Computed values

| compound | symmetry | case | theory | remark | total spin moment m_s of the cell [Bohr magnetons] | largest local spin magnetic moment μ_spin [Bohr magnetons] |
|---|---|---|---|---|---|---|
| B1 strontium oxide | - | Sr-site Ag (Ag_Sr), with 6.25% silver | WC | doubtful | 1 | 0.226 |
| WMoSe2Te2 | P-6m2, hexagonal | Te-site Bi (Bi_Te), 12.5% Bi doping, +1.2% biaxial strain in the (0001) plane | LDA | doubtful: the smearing may have much effect on the result | 0.000 | 0.000 |